Simulation summary

According to rev-vdW-DF2, YMoN3 in Ama2 has a directional harmonic mean hole mass ⟨1/mh*⟩⁻¹ of 0.817 m₀.